Formula & Symmetry & Functional & Valence-band spin splitting Δ$_{v}$ [meV] & Valence-band spin-splitting coefficient α [eV Å] & Conduction-electron spin splitting [meV] & Spin-splitting parameter α of the conduction band [eV Å] \\
\hline
Ca$_{2}$K$_{2}$PoO$_{6}$ & C2/m & r2SCAN+SOC & 0.00 & 0.00 & 0.00 & 0.00 \\
FrHCl$_{6}$ & C2/m & r2SCAN+SOC & 0.00 & 0.00 & 0.00 & 0.00 \\